First-principles data

Within r2SCAN, SrZnO2 (No. 62) is found to have a high-frequency dielectric constant ε∞ (r2SCAN) of 3.88.
NaGa2HfSiN5 (No. 6) was studied in r2SCAN, where its incompressibility equals 154 GPa.
Within r2SCAN, the (120) surface of Hf5ZrN4 (No. 47) is found to have a WF of 3.02 eV.
Within r2SCAN+rVV10, Ni2Pd3Te5Se5 (No. 29) is found to have an enthalpy of formation of -0.28 eV/atom.
The point defect V_{Na}× in Na6WN4 (No. 137) (in the sodium-rich limit) was studied in r2SCAN, where its formation energy E_f equals 0.82 eV.
InBrCl2 (No. 66) was studied in r2SCAN+rVV10, where its mean atomic volume equals 27.9 Å³ per atom.
Within HSE06, Ga2O3 (No. 12) is found to have an enthalpy of formation of -1.92 eV/atom. In the lab, Ga2O3 (β, monoclinic, C2/m) shows a formation enthalpy of -1089.1 kJ/mol.
Within r2SCAN, TiVCo2SnBi (No. 82) (nonmagnetic calculation) is found to have a mean atomic volume of 16.9 Å³ per atom.